crystal & symmetry & theory & E_coh (AFQMC) [eV atom⁻¹] & proportion of the cohesion energy arising from correlation effects [%] & experimental value \\
\hline
SrBrCl & Pnma & AFQMC on cohesion (with the RPA's size correction) & 4.116 & 23 & - \\
powellite (calcium molybdate) & - & AFQMC on cohesion (with the RPA's size correction) & 5.879 & 49 & - \\
K₄OBr₂ & No. 139 & AFQMC on cohesion (with the RPA's size correction) & 2.942 & 36 & - \\
AuInSe2 & I-42m & AFQMC on cohesion (with the RPA's size correction) & 3.244 & 49 & - \\
rutile tin dioxide & No. 136 & AFQMC on cohesion (with the RPA's size correction) & 4.89 & 45 & cohesive energy = 4.7372 eV per atom (tetragonal, 0 K) \\
CdLi₂GeS₄ & No. 82 & AFQMC on cohesion (with the RPA's size correction) & 3.583 & 36 & - \\
scheelite-type lead molybdate & - & AFQMC on cohesion (with the RPA's size correction) & 5.35 & 58 & - \\
ZnNaP & No. 129 & AFQMC on cohesion (with the RPA's size correction) & 2.48 & 51 & - \\
LiCN & Pnma & AFQMC on cohesion (with the RPA's size correction) & 5.08 & 33 & - \\
ordered Hg₀.₅Zn₀.₅Se₀.₅S₀.₅ & No. 160 & AFQMC on cohesion (with the RPA's size correction) & 2.45 & 48 & - \\
rocksalt calcium oxide & No. 225 & AFQMC on cohesion (with the RPA's size correction) & 5.52 & 33 & cohesive energy = 1061 kJ/mol (atomization energy of the solid, per formula unit) \\
Na2CaI4 & Cmmm & AFQMC on cohesion (with the RPA's size correction) & 3.071 & 28 & - \\
trisodium oxybromide antiperovskite & - & AFQMC on cohesion (with the RPA's size correction) & 3.097 & 37 & - \\
silicon monoselenide & No. 36 & AFQMC on cohesion (with the RPA's size correction) & 4.047 & 43 & - \\
AgBaTeF & No. 129 & AFQMC on cohesion (with the RPA's size correction) & 4.162 & 35 & - \\
BeAg₂SiSe₄ & No. 82 & AFQMC on cohesion (with the RPA's size correction) & 3.574 & 42 & - \\